Calculated properties

formula	space group	theory	result
orthorhombic Ru2Sm3Ge2	No. 57	r²SCAN	Sm 5d electron count per atom (filled states) 2.1; centre of gravity of the occupied Sm 5d states with respect to the Fermi energy -2.18 eV; Ru 4d electron count per atom (filled states) 7.5; centre of gravity of the occupied Ru 4d states with respect to the Fermi energy -1.97 eV; Ge 4s electron count per atom (filled states) 1.3; centre of gravity of the occupied Ge 4s states with respect to the Fermi energy -8.78 eV
rhombohedral Cu4MgGe2	No. 166	r²SCAN	unscreened plasma energy of the conduction electrons 6.14 eV; lowest bare plasma energy over all polarisations 4.55 eV; lowest plasmon energy 15.24 eV; plasmonic FOM (−Re ε/Im ε) at 633 nm 0.59; solar-weighted absorptance of an optically thick sample 33 %; luminous transmittance of a 10 nm thick film 33 %